{"compound": "YbIn3", "space_group": "Pm-3m", "method": "PBEsol with the coupling to phonons", "γ [mJ/(mol K²)]": 4.91}
{"compound": "LiPb2Br5", "space_group": "I4/mcm", "method": "r2SCAN, of the electrons alone, at long wavelengths", "Δn": 0.330, "refr. index": 2.069}
{"compound": "CaGa2As2", "space_group": "R-3m", "method": "r2SCAN meta-GGA", "ρ_calc [g/cm^3]": 4.77, "energy relative to competing phases [meV per atom]": -21, "cohesive energy per atom [eV atom⁻¹]": 3.48, "experiment": "CaGa2As2 (trigonal): density = 4.793 g/cm³ (200 K, calculated from X-ray cell)"}
{"compound": "IrSi3P3", "space_group": "P1, no. 1", "method": "r2SCAN+rVV10", "ρ_calc [g/cm^3]": 5.28, "energy relative to competing phases [meV per atom]": 113, "cohesive energy per atom [eV atom⁻¹]": 5.09}
{"compound": "La2SbCl2", "space_group": "P-3m1, no. 164", "method": "r2SCAN+rVV10", "net magnetic moment μ [μB/atom]": 0.0}
{"compound": "TiMo3", "space_group": "Fm-3m, no. 225", "method": "r2SCAN meta-GGA", "formation enthalpy [eV atom⁻¹]": -0.1}
{"compound": "Rb2GeS2", "space_group": "P21/m", "method": "r2SCAN+rVV10", "formation enthalpy [eV atom⁻¹]": -1.1}
{"compound": "ReAlSi", "space_group": "C2, no. 5", "method": "r2SCAN+rVV10", "conduction-band density of states effective mass [m_0]": 1.67, "minimum directional electron effective mass [m_0]": 0.31, "effective electron mass mn* in the direction of largest mass [m_0]": 0.96, "CB to CB+1 separation ΔE at the CBM k-point [eV]": 1.00, "density of states effective mass of holes mdh [m_0]": 0.69, "minimum eigenvalue of the hole effective-mass tensor [m_0]": 0.20}